Computed values

Ni₂W₃ (C2/m, #12)
functional: DFT (r2SCAN)
wavenumber of the lowest-lying optical phonon at the Brillouin zone centre (negative if imaginary): 97.15 cm⁻¹

AlCdSbSe (R3m, #160)
functional: PET-OMat-S (machine-learned potential)
K_0: 45 GPa

Sb₄S₄I₃Cl (Cm, #8)
functional: evGW0@r2SCAN
calculated VBM–CBM gap: 1.61 eV

Ti8Mo2CoNi (I4/mmm)
functional: DFT-PBEsol
enthalpy of formation: -0.16 eV per atom

CsRbMg2Bi2 (P4mm)
functional: optB88-vdW
conduction-band effective mass: 0.06 m_e

ScCo3B2 (P6/mmm), +3% uniaxial strain along [11-20], other dimensions held
functional: hybrid DFT (HSE06)
calculated VBM–CBM gap: 0.00 eV

CrRh2Sn (I4/mmm)
functional: MS0
net magnetic moment μ: 0.00 μB per atom

Mg₂Ca₂Si₃Ge₃ (Pm, #6)
functional: DFT-PBEsol
volume: 22.8 Å3/atom

AlB₄N₅ (I4̄, #82), (001) in-plane biaxial strain of +4.5%
functional: hybrid DFT (HSE06)
calculated VBM–CBM gap: 4.65 eV

Pb6SSeTe4 (P3m1)
functional: HISS
calculated minimum direct energy gap: 1.216 eV

GaHg₃La₄ (R3̄m, #166)
functional: vdW-DF3-opt2
enthalpy of formation: -0.54 eV per atom

Al₅PSb₄ (I4̄, #82), +2.4% biaxial strain in (001), no Poisson relaxation
functional: LAK
E_strained − E_unstrained: 13.06 meV atom⁻¹
half-trace of the in-plane stress tensor (compression negative): 2.907 GPa

Bi₂Sb₄O₈Se (P1̄, #2)
functional: DFT-PBEsol
volume: 18.4 Å3/atom

PtCr₃Hf₂ (R3̄m, #166)
functional: PET-OMat-S (machine-learned potential)
remark: without LO-TO splitting
highest Γ-point phonon frequency: 287 cm⁻¹

Ru₂MoHf₃ (P4/mmm, #123)
functional: hybrid DFT (HSE06)
wavenumber of the lowest-lying optical phonon at the Brillouin zone centre (negative if imaginary): 78.69 cm⁻¹

Lu₂SSe₂ (Immm, #71)
functional: DFT-PBEsol
enthalpy of formation: -1.86 eV per atom